First-principles data

Crystal	System	Functional	Remark	Mo–O bond length [Å]	Smallest bond length d(Mo–Mo) [Å]	Maximum bond distance r$_{max}$(Mo–Mo) [Å]	Mo(surface)-C(adsorbate) bond distance [Å]
Mo(110) with one threefold-site O atom per two top-layer Mo atoms (2×1 periodicity)	surface Mo atom (bonded to O and 10 Mo, and to C of the adsorbate; 1.1 Å below the adsorbate-free surface's top heavy atom) beside intact adsorbed 3-hexyne, adsorbed at an areal density of 0.89/nm²	r²SCAN+rVV10	a bond of the surface opens	2.05	2.66	3.25	2.17